First-principles data

| Crystal | Space group | Case | Functional | Bond length C-Ta (at the defect) [Å] |
|---|---|---|---|---|
| monoclinic zirconia | P2$_{1}$/c | Ta–C defect pair (TaZr–CO), charge -1, at a 4-fold site of O, C1 symmetry | RPBE at r²SCAN's lattice | 1.987 |
| monoclinic hafnium oxide | - | Ta–C defect pair (TaHf–CO), charge -2, at a 4-fold site of O, C1 symmetry | PBEsol at r²SCAN's lattice | 2.013 |
| HfZrO4 | Pc | C on O's site next to Ta on Hf's site, polar orthorhombic phase, Hf and Zr in alternate (001) planes, charge -1, at a 4-fold site of O, C1 symmetry | HSE06 at r²SCAN's lattice | 1.935 |